We ran optB88-vdW//rev-vdW-DF2 on adsorbed CHOH on Mo(110) with preadsorbed N(CH$_3$)$_2$ at 2.7 per nm² (supercell area of 1.12 nm²) (remark: the same calculation in rev-vdW-DF2 missed its lab check on clean surfaces; an adsorbed state may be short-lived) and found that its ΔE$_{ads}$ relative to the clean surface (positive = weaker adsorption) is -0.03 eV.